First-principles data

At the r²SCAN level, a (0 1 0)-oriented La2YRhPd2Sn3 surface (Amm2, orthorhombic) (13.1 Å slab) shows a DOS within ~0.2 eV of E_F of 0.491 states/eV per atom.
At the HISS level, a (10-10)-oriented Ti3Cu4Si2 surface (P-62m, hexagonal) (15.7 Å slab) shows a DOS within ~0.2 eV of E_F of 0.340 states/eV per atom.